DFT results

Compound & Space group & System & Method & Remark & Result \\
\hline
LuGaO$_{3}$ & Pm-3m & - & PBEsol & without LO-TO splitting & maximum zone-center phonon frequency (no LO-TO splitting) 758 cm⁻¹ \\
KBa$_{2}$O$_{6}$I & Fm-3m & - & r2SCAN & - & m$_{e}$* 0.56 m_e \\
ScGa$_{3}$Al$_{3}$N$_{7}$ & Cm & - & r2SCAN & - & shortest Sc nearest-neighbour distance 2.046 Å; largest Sc–ligand distance in the first coordination shell 2.105 Å \\
Nb2MoNi & Fm-3m & - & PBEsol & without LO-TO splitting & maximum zone-center phonon frequency (no LO-TO splitting) 227 cm⁻¹ \\
SnPbAs$_{2}$ & R3m & - & LDA & - & minimum optical phonon frequency ω$_{min}$ at the Γ point (imaginary modes negative) 48.76 cm⁻¹ \\
Rb$_{3}$TaSeTe$_{3}$ & R3m & - & PET-OMat-S (machine-learned potential) & - & atomic volume 43.9 Å³/atom \\
Cu2HPSe4 & P1 & - & r2SCAN & - & m$_{e}$* 0.39 m_e \\
Ba$_{2}$La$_{2}$O$_{5}$ & P2$_{1}$/c & - & r2SCAN & doubtful & m$_{e}$* 1.93 m_e \\
Ag$_{2}$HgPbS$_{2}$Te$_{2}$ & C2 & under uniaxial strain of -2% in the [010] direction & MACE-MPA-0 (machine-learned potential) & - & atomic volume 30.6 Å³/atom \\
NbGe$_{2}$ & Pnma & - & PBEsol & - & bulk modulus B 148 GPa \\
Fe$_{2}$Pt$_{2}$MnNi$_{2}$ & C2/m & - & PBEsol & - & density of states N(E) averaged over approximately E$_{F}$ ± 0.2 eV 0.925 states/eV per atom; DOS spin polarization near E$_{F}$ -15.32 %; largest local magnetic moment (spin contribution) 3.174 μB \\
WNb2S2Se2Te2 & P3m1 & - & r2SCAN+rVV10 & - & density 6.837 g/cm³; mean nearest-neighbour distance 2.595 Å; lattice parameter a 3.404 Å; unit-cell parameter c 40.99 Å; mean distance d$_{avg}$ of the 6 nearest atoms from the Nb site 2.677 Å \\
Ni$_{2}$AuAgIn$_{4}$ & P2/m & - & PBEsol & - & density of states N(E) averaged over approximately E$_{F}$ ± 0.2 eV 0.417 states/eV per atom; polycrystalline shear modulus in the Voigt-Reuss-Hill approximation 24.53 GPa; aggregate Young's modulus Y (VRH) 67.71 GPa; Poisson's ratio from the Hill-averaged bulk and shear moduli 0.380; longitudinal sound velocity v$_{l}$ (polycrystalline) 3.664 km/s; shear sound speed (polycrystalline) 1.612 km/s \\
Mg3In2Sn3 & Immm & - & PBEsol & - & density of states N(E) averaged over approximately E$_{F}$ ± 0.2 eV 0.415 states/eV per atom \\
CsKCa$_{2}$P$_{2}$ & P4mm & - & PBEsol & without LO-TO splitting & maximum zone-center phonon frequency (no LO-TO splitting) 248 cm⁻¹ \\
ZrMo2SiC4 & P3m1 & - & PET-OMAD-S (machine-learned potential) & - & atomic volume 12.7 Å³/atom \\
ordered Rh$_{5}$Si$_{0.5}$Ge$_{2.5}$ & Pm & - & HSE06 & - & atomic volume 13.8 Å³/atom \\
Fe2Al3Ga & C2 & - & r2SCAN & - & hole eff. mass (directional harmonic avg.) 0.275 m_e; polycrystalline shear modulus in the Voigt-Reuss-Hill approximation 95.95 GPa; aggregate Young's modulus Y (VRH) 240.5 GPa; Poisson's ratio from the Hill-averaged bulk and shear moduli 0.253; longitudinal sound velocity v$_{l}$ (polycrystalline) 7.077 km/s \\
KAuSe$_{2}$O$_{8}$ & P-1 & at the lattice parameters of KAuS$_{2}$O$_{8}$ & PBE0 & - & onset energy of strong light absorption (abs. coeff. 10/μm) 5.075 eV; R at 589 nm 10.28 %; refractive index at 589 nm 1.944; extinction coefficient at 589 nm 0.000; refractive index at 193 nm 2.035; extinction coefficient at 193 nm 0.642 \\
IrCu$_{11}$ & P-62m & (11-20)-plane biaxial strain: +3% & vdW-DF3-opt1 & - & calculated band gap 0.00 eV \\
BaIrPb & P4/nmm & pressure: 8 GPa & LDA & - & atomic volume 24.5 Å³/atom \\
CrAs$_{2}$ & Pnn2 & - & N12 & - & total magnetic moment per atom 0.00 Bohr magnetons per atom \\
Ba$_{5}$Ga$_{5}$Al & P-6m2 & - & PBEsol & - & density of states N(E) averaged over approximately E$_{F}$ ± 0.4 eV 0.633 states/eV per atom \\
EuCuAs & I4$_{1}$md & - & BEEF-vdW & doubtful: it includes the strain energy of another functional's geometry & formation enthalpy -0.78 eV atom⁻¹ \\
MgCu2SiS2Se2 & C2 & - & HSE06 & - & m$_{e}$* 0.22 m_e \\
Sc2AuIn & P4/mmm & - & PBEsol & - & C33 100.7 GPa; C44 55.73 GPa \\
HfCr4Al3 & P4/mmm & on the lattice of TaCr4Al3 & PBEsol & - & mean nearest-neighbour distance 2.605 Å; mean distance d$_{avg}$ of the 14 nearest atoms from the Hf site 2.852 Å \\
Hf3TiBi2As2 & P-6m2 & - & HSE06 & doubtful: it includes the strain energy of another functional's geometry & formation enthalpy -0.73 eV atom⁻¹ \\
Mg$_{2}$ErMn$_{6}$Ni$_{3}$ & P-1 & - & PBE & - & formation enthalpy -0.03 eV atom⁻¹ \\
In3Ga5Se5S3 & P3m1 & -1.5% biaxial strain in the (0001) plane & rev-vdW-DF2 & - & m$_{e}$* 0.12 m_e \\
Sr$_{4}$Au$_{3}$Sb & I4/mmm & (001)-plane biaxial strain: -1% & r2SCAN & - & lattice parameter a 5.445 Å; unit-cell parameter c 15.55 Å; density 7.659 g/cm³; mean nearest-neighbour distance 3.300 Å; shortest Sb nearest-neighbour distance 3.367 Å; largest Sb–ligand distance in the first coordination shell 3.367 Å \\
Hf$_{2}$Ti$_{4}$NiSb & Pm & (100)-plane biaxial strain: +0.8% & CHGNet 0.3.0 (machine-learned potential) & - & energy relative to the unstrained structure 1.507 meV atom⁻¹; half-trace of the in-plane stress tensor (compression negative) 1.700 GPa \\